- Cu2O [P43212]: HSE06 computed minimum vertical band gap 1.161 eV; vs experiment: Cu2O (cuprite, Pn-3m): band gap 2.1 eV
- MgPbP2 [I-42d], using the MgGeP2 cell parameters: r2SCANh computed minimum vertical band gap 1.753 eV
- stannite-type Ag2ZnSnS4, under biaxial strain of +1.5% in the (001) plane: GW (G0W0 from r2SCAN) computed minimum vertical band gap 1.289 eV
- NaGaAs [C2/m], +1.12% [001]/[010] shear strain: HSE06 computed minimum vertical band gap 0.961 eV, E_strain 0.127 meV/atom, stress in shear 0.155 GPa
- Ca2MgSe3 [Immm]: HSE06 computed minimum vertical band gap 3.505 eV
- MgP4 [P21/c]: SCAN0 computed minimum vertical band gap 2.177 eV
- BeCd3S2Se2 [R3m], under biaxial strain of +1% in the (10-10) plane: evGW0@r2SCAN computed minimum vertical band gap 1.876 eV
- CsAuF6 [R-3m], under biaxial strain of +0.5% in the (0001) plane: SCAN+rVV10 computed minimum vertical band gap 2.953 eV
- AuGeTaO5 [C2/c], on the lattice of AgGeTaO5: DSH+SOC computed minimum vertical band gap 3.405 eV
- CaO: HSE06 computed minimum vertical band gap 5.683 eV; vs experiment: smallest direct gap 6.88 eV (NaCl structure, 2 K, at X)
- RbBrCl2 [R-3m], using the CsBrCl2 cell parameters: PBEsol computed minimum vertical band gap 2.571 eV
- B4PAsSb2 [Amm2], under biaxial strain of +1.5% in the (010) plane: HSE06 computed minimum vertical band gap 1.263 eV
- LiAgB2Se4 [I-4]: HSE06 computed minimum vertical band gap 2.935 eV
- SrLa2HfO6 [R3]: HSE06 computed minimum vertical band gap 6.103 eV
- Ca4AsBiO [I4mm]: LDA computed minimum vertical band gap 1.174 eV
- NaBeAs [P63/mmc]: HSE06 computed minimum vertical band gap 2.196 eV